First-principles data

Formula & Space group & System & Functional & Cleavage energy [J m-2] \\
\hline
C & R-3m & sheet, 3 layers & LDA & 0.13 \\